When a missing N atom near the SiO2-on-Si3N4 interface (z = 1.8 Å into amorphous Si3N4, with z = 0 at interface 1) is calculated with HISS (remark: one site in one model; the defect moves or rebonds away from this site; the same calculation in HSE06 missed its lab check), the transition level above valence band of amorphous Si3N4 (+1/-1) is 3.01 eV.